Calculated properties

## Si0.5Ge0.5(100) (2×1), H-capped on every dimer atom, with 6.5 nm⁻² of extra O added, recoil ejection of O from the surface, kick along the outward normal to the O atom, which has 1 O-Ge and 1 O-Si bonds to the surface and lies 1.23 Å below the highest atom, 1.22 nm² cell at 0 K, one trajectory after a recoil of 11.4 eV
r²SCAN molecular dynamics results
O restoring force (t = 66.72 fs): 0.41 eV/Å
O restoring force (t = 98.32 fs): 0.06 eV/Å